When the etch step (*Si)(*SiH)2SiH + NH3(g) → (*Si)(*SiH)SiH(NH2) + *SiH2 (NH3 breaking the Si-Si chain bond) on H/Si(110) at a coverage of one H on every top-layer Si atom (simulation cell of 1.25 nm²) is calculated with HSE06-D3(BJ)//r²SCAN+rVV10 with a CCSD(T) cluster correction (remark: not checked against measurements), the adsorption energy before reaction (negative if bound) is -0.15 eV and the reaction energy (from the separated reactants to the product) is 0.60 eV.
We ran HSE06-D3(BJ)//r²SCAN+rVV10 on the etch step (*NH)(*O)2SiF + HF(g) → (*NH)(*O)SiF2 + *OH (HF breaking the Si-O back bond; NH in place of one of the site's O neighbours) on α-cristobalite SiO2 cut along the (101) plane and hydroxylated to 4.9 Q³ Si–OH groups per nm² (simulation cell of 1.63 nm²) (remark: not checked against measurements) and found that its adsorption energy before reaction (negative if bound) is -0.63 eV, its reaction energy (from the separated reactants to the product) is 0.43 eV and its reaction energy (from the separated reactants to the product, at the best site found) is -0.28 eV.